Simulation summary

* yttrium niobate [P2/c], 5 GPa: HSE06+BSE E<sub>b</sub>^exc of the direct-exciton ground state 1.059 eV, E<sub>opt</sub> (first bright exciton) 4.827 eV, BSE refractive index at 589 nm 2.249
* CaCd<sub>2</sub>O<sub>3</sub> [P-3m1]: MACE-MPA-0 (machine-learned potential) mean atomic volume 13.7 A^3/atom
* layered LiMoO2 [R-3m], at 6 GPa: PBEsol+DMFT long-time d-shell moment in the paramagnet (maximum over sites) 0.106 Bohr magnetons, maximum equal-time d-shell moment 1.617 Bohr magnetons, mass enhancement factor 1.149
* Na5PS [P4/mmm]: GW (G0W0 from r2SCAN) calculated band gap E<sub>g</sub> 1.86 eV
* ordered Cs<sub>0.25</sub>Rb<sub>0.75</sub>I<sub>2</sub> [Cm]: PBEsol (remark: doubtful) m<sub>e</sub>* 0.27 m_e
* Al<sub>2</sub>Ga<sub>2</sub>N<sub>3</sub>As [P3m1]: SCAN+rVV10 (remark: doubtful: the cell isn't fully relaxed) density of states within about 0.2 eV of the Fermi energy 0.108 states/eV per atom
* ZnMoN2 [P63/mmc], +0.5% biaxial strain in the (0001) plane: PBEsol mean atomic volume 9.7 A^3/atom
* RhNiMg<sub>2</sub> [P4/mmm]: r²SCAN a-axis length 4.273 Å, lattice constant c 3.114 Å, ρ<sub>calc</sub> 6.140 g/cm^3, average nearest-neighbor distance 2.644 Å, mean separation ⟨d⟩ between magnesium and its 8 closest neighbors 2.644 Å
* Ca<sub>2</sub>AgCd [P4/mmm]: HSE06 mean atomic volume 27.6 A^3/atom
* CaLa2Ga3 [P4/mmm], +1.2% uniaxial strain along [001]: HSE06 density of states within about 0.2 eV of the Fermi energy 0.579 states/eV per atom
* MnCuAl<sub>2</sub> [P4/mmm]: HISS calculated band gap E<sub>g</sub> 0.00 eV
* AlGa3S4F4 [P3m1]: PET-MAD-S 1.6+D3(BJ) (machine-learned potential) polycrystalline shear modulus in the Voigt-Reuss-Hill approximation 21.58 GPa, E<sub>VRH</sub> 54.43 GPa, C<sub>11</sub> 100.7 GPa, C<sub>12</sub> 36.13 GPa, C<sub>13</sub> 17.89 GPa, C<sub>33</sub> 39.94 GPa